| formula | space group | system | functional | remark | result |
|---|---|---|---|---|---|
| AlGa4As5 | I-4 | - | GFN1-xTB (tight binding) | without LO-TO splitting | highest Γ-point phonon frequency 317 1/cm |
| CdNaAsO4 | I-4 | same cell size and shape as NaZnAsO4 | HSE06+BSE | - | binding energy of the lowest zero-momentum exciton 0.714 eV; lowest dipole-allowed exciton energy 3.898 eV; BSE refractive index at 589 nm 1.852 |